r²SCAN gives a rhenium substitutional (Re$_{C}$) in cubic diamond (C) (net charge: +1, number of unpaired electrons: 2) a nearest-neighbor Re–C distance (4 C atoms) of 1.85 Å and a Re–C stretching force constant for the 4 nearest C neighbors of 35.8 eV/Å².
HSE gives Ga on Si's site next to Se on Si's site in diamond cubic Si (Fd-3m) (charge 0, spin 1/2, about C3v symmetry, nucleus: Ga with 3 Si at 2.38 Å and 1 Se at 2.63 Å, part of the defect, 4.11 Å from the atom with the most spin) (remark: probably depends on the cell's size) an integrated spin magnetization in the atom's Voronoi volume of 0.026 electrons, a s-orbital spin population in the atom's PAW sphere of 0.001 electrons and a site-projected net spin of p character (PAW sphere) of 0.014 electrons.
r²SCAN gives an O atom (bonded to 3 Ga; 2.99 Å from the defect) at an O vacancy holding one H (charge +1; as H on metal; the missing O was bonded to 3 Ga; nearest metals Ga at 1.7 Å, Ga at 1.9 Å, Ga at 2.3 Å, Ga at 3.0 Å and Ga at 3.7 Å) in amorphous Ga$_2$O$_3$ (a-Ga$_2$O$_3$) (remark: not checked against measurements; a learned potential made the glass; without the cell's charged background, about 0.2 eV higher per unit of positive charge; with the core hole its sign may differ) an initial-state O 1s core-level shift (CLS) from the mean O binding energy in the defect-free film of 0.72 eV and an initial-state ΔBE(O 1s) vs. the same atom without the defect of 0.40 eV.
r²SCAN gives an In atom (bonded to 6 O at 2.06 to 2.31 Å) in amorphous indium zinc oxide with an atomic In:Zn ratio of 1:5 (defect-free, melt-quenched sample 3) (remark: such values missed their lab check, which had only other elements; a learned potential made the glass) an indium-115 quadrupolar coupling C_Q of -257 MHz and an EFG asymmetry parameter η of 0.40.
transition-state theory on PBEsol with r2SCAN+rVV10's prefactor predicts that a single Ti adatom at an A step (with a square microfacet) of Ir(111) (remark: the same calculation in r2SCAN+rVV10 missed its lab check on barriers; the prefactor is assumed, and may be tenfold off) has a frequency per pathway of exchange descent at the step edge at 25 °C of 0.0014 s⁻¹, a frequency per pathway of exchange descent at the step edge at 100 °C of 1.8 s⁻¹, a frequency per pathway of exchange descent at the step edge at 250 °C of 6000 s⁻¹ and a frequency per pathway of exchange descent at the step edge at 400 °C of 550000 s⁻¹.
GGA-PBEsol predicts that the band of the rock of CH3 bonded to N (the 3rd highest in wavenumber of 3 such; one mode per cell) at the reacting site after the step SiMe3(NMe2) → SiMe3* + NMe2* on clean W(110) (simulation cell of 1.1 nm²) (remark: such values missed their lab check in r2SCAN+rVV10; the product may have lower forms) has a harmonic normal-mode frequency of 1027 cm-1.
HSE predicts that oxygen vacancy in amorphous mixed Ga–Zn oxide, metal ratio Ga:Zn = 1:1 (averaged over 5 sites with 2 Ga and 2 Zn around the O site) (remark: a learned potential made the glass; not checked against measurements) has a minimum activation energy for a single vacancy jump, charge state +2 of 0.74 eV.
r2SCAN ΔSCF gives the O atom (of those within 4 Å) whose 1s level changes most at an O vacancy holding one H (charge -1; with two electrons trapped on metals) in amorphous InGaZnO_x (In/Ga/Zn molar ratio 1/4/1) (remark: not checked against measurements; a learned potential made the glass; without the cell's charged background, about 0.2 eV higher per unit of positive charge; some sites may ionize in a larger cell; some sites include a lasting rearrangement of the glass; most sites are probably less stable than at charge +1) an avg. ΔBE(O 1s) (26 sites, vs. mean O BE of the defect-free film) of -0.34 eV, an O 1s core-level binding energy shift relative to the O average in the defect-free film (minimum over 26 sites) of -1.24 eV, an O 1s core-level binding energy shift relative to the O average in the defect-free film (maximum over 26 sites) of 0.92 eV, a relative O 1s binding energy (O mean in the defect-free film set to zero), mean across the 5 sites with 2 Ga + 1 Zn coordination of -0.38 eV, a mean O 1s core-level binding-energy shift over the 4 sites bonded to 3 Ga (relative to the O mean in the defect-free film) of 0.09 eV and a relative O 1s binding energy (O mean in the defect-free film set to zero), mean across the 6 sites with 1 In + 2 Ga coordination of -0.46 eV.
DD-PBE0 on r2SCAN geometries predicts that an extra Sb atom in phosphosilicate glass with one P to eight Si (mean over cells' lowest sites) (remark: not checked against measurements; the glass is a bond-switching model) has a trap level E$_t$ − E$_v$ (3+/2+) of 3.32 eV, a trap level E$_t$ − E$_v$ (2+/+) of 4.40 eV, a trap level E$_t$ − E$_v$ (+/0) of 5.67 eV and an acceptor ionization energy (0/−) of 7.02 eV.
HSE gives a copper vacancy (V$_{Cu}$) in cubic Cu$_2$O (Pn$\bar{3}$m, no. 224) (spin state with total moment 1 μB for defect charge 0 and 0 μB for defect charge -1, metastable form of the defect at charge 0) an acceptor ionization energy (0/−) of 0.34 eV and a trap depth E$_c$ − E$_t$ (0/−) of 1.69 eV.
HSE06 on r2SCAN geometries gives an O atom (bonded to 1 In and 2 Ga; 3.20 Å from the defect) at an O vacancy (charge 0; the missing O was bonded to 3 Ga; nearest metals Ga at 1.6 Å, Ga at 1.7 Å, Ga at 2.3 Å, Ga at 2.9 Å and Ga at 3.1 Å) in amorphous indium gallium oxide with an atomic In:Ga ratio of 1:2 (remark: such values missed their lab check; a learned potential made the glass) a ¹⁷O quadrupole coupling C_Q (eQV_zz/h) of 4.56 MHz.
HSE06 (partly with r2SCAN force constants) + T-matrix gives Cd on C's site in 3C-SiC (F-43m) (charge +1, 3 unpaired electrons) (remark: not checked against measurements; the defect's scattering is probably a little low; a charged defect's resonance can depend on the cell's size; leaves out scattering by the defect's spin or reorientation; from a small supercell, whose images affect the defect strongly) a lowest resonance frequency in phonon scattering from the phase shifts, including broad resonances of 2.6 THz.
HSE06//r2SCAN+rVV10 gives the removal of one surface atom as GeO(g) on Ge(100)-(2×1), with one H on each dimer atom, after adsorbing 1.6 O per nm² (1.28 nm² cell) (remark: not checked against measurements; a rebuilt layer, which a real surface needn't reach; an upper bound) a removal energy at the easiest site found, with any ligands taken from the surface of 3.73 eV.
r²SCAN gives wurtzite GaN with Cr on 16.7% of the cation sites (stress-free, one quasi-random Ga40Cr8N48 cell, uniform polarization reversal through the layered hexagonal structure) (remark: the same calculation in r2SCAN+rVV10 missed its lab check; real films switch at far lower fields) an intrinsic E$_c$ from the steepest slope of the path (forward) of 33.6 MV/cm and an intrinsic coercive field from the maximum slope of the switching path, backward of 33.2 MV/cm.
r2SCAN+rVV10 predicts that the reaction Al(C2H5)* + F* + C2H6(g) → Al(C2H5)2* + HF(g) at a top Al atom (originally bonded to 5 F) on α-AlF$_3$(11$\bar{2}$0) (cell area 1.39 nm²) (remark: not checked against measurements; a state may be metastable) has a reaction energy of the ligand's uptake of 3.47 eV.
r2SCAN on r2SCAN+rVV10 geometries gives the reaction La-O + H2 → La-H + H-O of one molecule with one La-O bond in non-crystalline LaAlO$_3$ (one representative site: d(La–O) = 2.5 Å, attacked La neighbors 8 O, leaving O neighbors 1 Al + 3 La, ∠La–O–X = 92°, 98°, 104° from this bond) (remark: the same calculation in r2SCAN+rVV10 missed its lab check on reaction energies; a learned potential made the glass; other bonds change too; the search is unsure in glasses with a metal; includes a lasting rearrangement of the glass) a ΔE$_r$ with respect to the isolated gas molecule and the empty glass host (exothermic if < 0) of 1.77 eV.
DFT-LDA gives perovskite SrZrO$_3$ with 2 substitutional Nd_Sr and 1 V_Sr in 8 formula units (configuration: lowest-energy found, stress: none, space group: Pm, axes: pseudocubic (a ≤ b ≤ c)) (remark: the same calculation in r2SCAN+rVV10 missed its lab check) an a-axis soft-mode frequency of 93 cm-1, a frequency of the b-polarised soft phonon of 196 cm-1, a wavenumber of the soft transverse optical phonon polarised along c of 198 cm-1, a soft-mode share of the a-axis lattice permittivity of 0.18, a soft-mode share of the b-axis lattice permittivity of 0.11 and a soft-mode fraction of the ionic dielectric tensor component ε$_{ion}$,cc of 0.14.
rev-vdW-DF2 gives the band of the bend of OH bonded to two Zr (the highest in wavenumber of 4 such; one mode per cell) at the reacting site after the step O-H* + HfCl4 → O-HfCl3* + HCl on hydroxylated m-ZrO$_2$(001) with 7.5 bridging OH/nm² (simulation cell of 1.1 nm²) (remark: not checked against measurements; the product may have lower forms) an infrared band strength per cell for out-of-plane polarisation of 0.3 km/mol.
RPBE gives Cu substituting for Mo at the coincidence interface of tetragonal MoSi2(110) with bcc Ta(110) (one solute atom per 1.06 nm², matched at 3:7 surface cells, rotated by 24.7°, Ta strained by 1.4% and -3.1%) (remark: the same calculation in r2SCAN missed its lab check; an idealized interface, with no sites tried inside the Ta; the conductor would break within itself first) a Rice-Wang embrittlement energy per solute atom, signed negative for embrittlers and positive for cohesion enhancers, solute ending up on the Ta fracture surface of -0.36 eV.
r2SCAN on HSE06 geometries gives the fluorine-sulfur pair (F$_{O}$–S$_{O}$) in α-quartz SiO$_2$ (charge 0, spin 1/2, about C1 symmetry, nucleus: O with 2 Si at 1.62 Å, 3.3 Å from the atom with the most spin) (remark: this charge is never the stable one; in a test radical the isotropic part was over 25% off the all-electron value) an a$_{iso}$(¹⁷O) of -8.11 MHz and a ¹⁷O dipolar hyperfine coupling T (A∥ = a$_{iso}$ + 2T) of -1.27 MHz.
ωB97M-V/SMD//B3LYP-D4 with 12 explicit outer waters predicts that the aqueous-phase deprotonation reaction [Ni(C$_3$H$_4$N$_2$)$_2$(H$_2$O)$_4$]²⁺ → [Ni(C$_3$H$_4$N$_2$)$_2$(OH)(H$_2$O)$_3$]⁺ + H⁺ (ligand, in any protonation state: pyrazole) (remark: this method missed its lab check; the method's mean absolute error on like measurements is 1.6 log units) has an acid dissociation constant (pKa) at 25 °C of 9.1 and a standard reaction free energy ΔG° at 25 °C of 52.2 kJ/mol.
B2GP-PLYP-D3(BJ)//ωB97X-D3(BJ) gives the gas-phase dissociative electron attachment e⁻ + Sc(tBu)Cl2 → Sc(tBu)Cl⁻ (rearranged) + Cl (remark: not checked against measurements; spin-contaminated) a thermodynamic energy threshold E$_{thr}$ at 0 K of 4.62 eV.
optB86b-vdW on r2SCAN geometries predicts that yttrium diffusion by exchange with a vacancy in hexagonal TaN (P$\bar{6}$2m, no. 189) (occupying the Ta lattice site, associated with a missing Ta atom) (remark: not checked against measurements; may not be converged with the cell's size) has a binding energy of the solute–vacancy pair (positive values mean binding) of -0.32 eV.
HSE06 ΔSCF on r2SCAN geometries gives the yttrium-hydrogen pair (Y$_{La}$–H$_{i}$) in A-type La$_2$O$_3$ (charge -1, atom: Y with 7 O at 2.20 to 2.85 Å, part of the defect) (remark: such values missed their lab check, which had only other elements) an Y 3d core-level shift with respect to Y_La in the 0 charge state of -0.22 eV.
r²SCAN gives iridium diffusion by exchange with a vacancy in cubic NiAl (Pm$\bar{3}$m, no. 221) (starting from Ir_Al + V_Al, lowest-energy pair with Ir moved to the Ni site) (remark: not checked against measurements; a lower, disordered structure isn't counted) a binding energy of the solute–vacancy pair (positive values mean binding) of 0.38 eV.
r2SCAN+rVV10 gives the reaction S-H* + Si2Cl6 → S-Si(SiCl3)Cl2* + HCl (first ligand exchange; SiCl3 = trichlorosilyl) on zinc-blende ZnS(110) bearing a full H$_2$S layer (one per top Zn) that is one-third dissociated to SH and H (surface supercell of 1.22 nm²) (remark: not checked against measurements; the reference surface relaxed to a lower form) a ΔE$_{ads}$ before reaction (negative if bound) of -0.49 eV, a ΔE$_{rxn}$ from the separated reactants to the separated products of -0.08 eV, a reaction energy for the lowest-energy site found, between separated reactants and separated products of -0.23 eV, an energy change from separated reactants to products still adsorbed on the surface of -0.40 eV and a desorption energy of the gas-phase product of 0.32 eV.
LAK on r2SCAN geometries gives an O atom (bonded to 1 In and 2 Zn; to 2 In and 2 Zn without the defect; 3.81 Å from the defect) at an O vacancy holding one H (charge +1; as H on metal; the missing O was bonded to 2 In and 1 Zn; nearest metals Zn at 1.8 Å, In at 2.0 Å, In at 2.3 Å, In at 3.2 Å and Zn at 3.5 Å) in amorphous indium zinc oxide with an atomic In:Zn ratio of 1:2 (remark: such values missed their lab check; a learned potential made the glass) a ¹⁷O quadrupole coupling C_Q (eQV_zz/h) of 3.24 MHz.
PBEsol on HSE06 geometries gives the germanium-nitrogen pair (Ge$_{Y}$–N$_{O}$) in cubic Y$_2$O$_3$ (charge +3, spin 1/2, on the Y site with 6 O at a mean 2.28 Å, about C1 symmetry, nucleus: Y with 6 O at 2.20 to 2.42 Å, 3.27 Å from the atom with the most spin) an integrated spin magnetization in the atom's Voronoi volume of 0.007 electrons.
r²SCAN predicts that an additional potassium atom in the amorphous Ta$_2$N matrix (relaxation started from the biggest holes in the network, averaged over sites) (remark: this method missed its lab check; a learned potential made the glass; an estimate, as the glass settled further at some sites; single hops understate the barrier to diffusion) has a dissolution energy at the saddle point of the lowest-barrier hop, relative to bulk K of 6.33 eV.
r2SCAN+rVV10 gives a free-standing (0001) film of 7 cation layers cut from α (corundum, R-3c) Al2O3 (indexed on a 4.8 × 4.8 × 13.0 Å cell, 2×2 cell, bare, doped with 1 Ga for Al per 78 Å² cell, dopants in the second cation layer) (remark: not checked against measurements) a solution energy (taking up β-Ga2O3 and giving off corundum) of 0.169 eV per Ga and a vacuum-level offset of the doped film minus that of the undoped film (dopant-side face relative to the opposite face) of -0.01 eV.
transition-state theory with Eckart tunneling on ωB97M-V//ωB97X-D3(BJ) predicts that the gas-phase ligand exchange SiH2(CH3)2 + BH3 → SiH3CH3 + BH2CH3 (remark: not checked against measurements) has a log10 of the reaction efficiency k/k$_{coll}$ at 100 °C in the high-pressure limit of -11.7, a log10 of the reaction efficiency k/k$_{coll}$ at 200 °C in the high-pressure limit of -10.2, a log10 of the reaction efficiency k/k$_{coll}$ at 300 °C in the high-pressure limit of -9.2 and a log10 of the reaction efficiency k/k$_{coll}$ at 400 °C in the high-pressure limit of -8.5.
r²SCAN predicts that an O vacancy adjacent to the Si(001)/SiO$_2$ interface in model 3 (0.9 Å into the Si from interface 1, total charge 0, reaction: among the atoms of Si-Si + NH3, a step that breaks N-H and forms Si-H) (remark: one path at one site in one model; not checked against measurements) has a reaction energy ΔE$_r$ (E$_{FS}$ − E$_{IS}$) of -0.39 eV.